Calculations on Al2 O4 Sr1 [C2, No. 5] with DFT-r2SCAN yield an elastic constant (C11) of 147 GPa, an elastic constant (C12) of 74.6 GPa, an elastic constant (C13) of 52.2 GPa, an elastic constant (C22) of 136 GPa, an elastic constant (C23) of 44.8 GPa and an elastic constant (C33) of 150 GPa.
With DFT-r2SCAN, we obtain for O9 Pb3 Ti2 Zr1 [Cm, No. 8] an elastic constant (C11) of 118 GPa, an elastic constant (C12) of 66.3 GPa, an elastic constant (C13) of 64.7 GPa, an elastic constant (C22) of 250 GPa, an elastic constant (C23) of 78.1 GPa and an elastic constant (C33) of 231 GPa.
With r2SCAN+rVV10 and r2SCAN, we obtain for As2P [Cm] an elastic constant (C11) of 43.3 GPa, an elastic constant (C12) of 9.3 GPa, an elastic constant (C13) of 6.8 GPa, an elastic constant (C22) of 145 GPa, an elastic constant (C23) of 32.7 GPa and an elastic constant (C33) of 49.4 GPa.
Calculations on Na6MnO4 [P63mc] with r2SCAN+U and HSE06 yield an elastic constant (C11) of 92.7 GPa, an elastic constant (C12) of 51.9 GPa, an elastic constant (C13) of 31.6 GPa, an elastic constant (C33) of 109 GPa and an elastic constant (C44) of 26.9 GPa.
With r2SCAN+rVV10 and r2SCAN, we obtain for KPrSiSe4 [P21] an elastic constant (C11) of 58.3 GPa, an elastic constant (C12) of 15.1 GPa, an elastic constant (C13) of 13.6 GPa, an elastic constant (C22) of 54.9 GPa, an elastic constant (C23) of 10.3 GPa and an elastic constant (C33) of 37.1 GPa.
With DFT-r2SCAN, we obtain for Ca1 Hf1 O7 Si2 [C2, No. 5] an elastic constant (C44) of 79.1 GPa, an elastic constant (C55) of 100 GPa, an elastic constant (C66) of 60.1 GPa, an elastic constant (C15) of -18.3 GPa, an elastic constant (C25) of 43.9 GPa and an elastic constant (C35) of 23.6 GPa.
Calculations on half-Heusler DyPtSb with DFT-r2SCAN yield an elastic constant (C11) of 181 GPa, an elastic constant (C12) of 75.2 GPa and an elastic constant (C44) of 54.7 GPa.
Calculations on MoSBr [F-43m] with DFT-r2SCAN yield an elastic constant (C11) of 95.4 GPa, an elastic constant (C12) of 39.9 GPa and an elastic constant (C44) of 44.0 GPa.
Calculations on P2 S6 Ti1 [Fdd2, No. 43] with r2SCAN+rVV10 and r2SCAN yield an elastic constant (C11) of 17.7 GPa, an elastic constant (C12) of 9.3 GPa, an elastic constant (C13) of 3.2 GPa, an elastic constant (C22) of 23.4 GPa, an elastic constant (C23) of 15.6 GPa and an elastic constant (C33) of 57.4 GPa.
Calculations on CrPTe [P213] with r2SCAN and PBEsol+U yield an elastic constant (C11) of 182 GPa, an elastic constant (C12) of 34.7 GPa and an elastic constant (C44) of 54.2 GPa.
With r2SCAN+U and HSE06, we obtain for huntite-type TbFe3(BO3)4 an elastic constant (C11) of 343 GPa, an elastic constant (C12) of 188 GPa, an elastic constant (C13) of 111 GPa, an elastic constant (C33) of 219 GPa, an elastic constant (C44) of 50.3 GPa and an elastic constant (C14) of 29.4 GPa.
Calculations on BaCuFeF7 [Cc] with r2SCAN+U and HSE06 yield an elastic constant (C11) of 120 GPa, an elastic constant (C12) of 41.1 GPa, an elastic constant (C13) of 48.0 GPa, an elastic constant (C22) of 105 GPa, an elastic constant (C23) of 56.4 GPa and an elastic constant (C33) of 82.0 GPa.